DFT (PBE) gives ordered NbAs0.5P0.5 (space group Imm2, no. 44) (remark: doubtful) a DOS near EF (about ±0.2 eV) of 0.174 states/eV per atom and a Fermi velocity averaged over the Fermi surface of 3.125 10⁵ m/s.

DFT (PBE) predicts that WTi3N4 (space group P-3m1, no. 164) has a DOS near EF (about ±0.4 eV) of 0.434 states/eV per atom.

DFT (PBE) gives ZrHf5N6 (space group C2/m, no. 12) a mean N–neighbor distance (6 nearest neighbors) of 2.273 Å.

DFT (PBE) predicts that Al substituting for Zn (site 2 of 4) in Cd4Zn4SeTe7 (space group Pm) (25% Al) has a computed largest eigenvalue gap in the neighborhood of the Fermi level of 0.559 eV and a computed HOMO-LUMO energy gap ΔEHL of 0.000 eV.

PBE+D3(BJ) gives neutral K_i in ordered KCl0.6Br0.4 (space group C2/m, no. 12) (supercell size: 30 atoms, reference: pure elements) (remark: doubtful: it includes the strain energy of another functional's geometry) an energy of formation of 1.99 eV.

DFT-LDA predicts that a 2D sheet of germanium telluride has a hole effective mass (harmonic mean over directions) of 0.077 mₑ.

PET-OMAD-S (machine-learned potential) gives Pb_Ga in CuPt-ordered In0.5Ga0.5As (1-in-7 replacement) an energy of substitution of 1.14 eV.

DFT (PBE) predicts that a (11-20) slab of Al3As2Sb (space group P3m1, no. 156) (slab thickness = 10.3 Å) (remark: doubtful: it includes the strain energy of another functional's geometry) has a surface energy γ of 0.58 J/m2.